First-principles data

r2SCAN+rVV10 gives an orthorhombic (Pca2_1) Hf<sub>0.5</sub>Zr<sub>0.5</sub>O<sub>2</sub>(001) ferroelectric capacitor with W(110) electrodes at zero bias (8 cation planes thick, ordered alloy, bcc W strained to fit the film, abrupt single-domain model, polarization counted from cubic fluorite, with 1/2 O removed and 1/2 N added for each outermost cation at its top interface, polarized toward the top interface, at the interface that the polarization points toward) (remark: not checked against measurements; the film reconstructed here) a number of contacts per unit area between film N and electrode W atoms of 11.4 per nm², a minimum distance between N in the film and W in the electrode of 2.01 angstrom, a mean contact distance d(N_film–W_electrode) of 2.16 angstrom, a number of contacts per unit area between film O and electrode W atoms of 3.8 per nm², a minimum distance between O in the film and W in the electrode of 2.05 angstrom and a mean contact distance d(O_film–W_electrode) of 2.10 angstrom.